Computed values

| crystal | symmetry | system | method | result |
|---|---|---|---|---|
| Cr2ZrVO6 | R3, #146 | - | r2SCAN | maximum local magnetic moment 2.39 Bohr magnetons; magnetization 0.00 T; energy of the lowest non-ferromagnetic order relative to the ferromagnetic state -79 meV per magnetic atom |
| KBaBiUO7 | Imma | temperature: 900, bands: hse06, doping: 19 | r2SCAN's bands fitted to HSE06's (with spin-orbit coupling) | band gap (+) or band overlap (−) of the band structure used, in HSE06 with SOC 2.56 eV |
| YRu3B2 | P6/mmm, #191 | - | r2SCAN | K0 236 GPa |
| InNb2O6 | P4_2/mnm, #136 | - | r2SCAN | mass density 6.04 g/cm³; ΔE vs. competing phases 73 meV/atom; electronic DOS g(EF) 0.06 per eV per atom |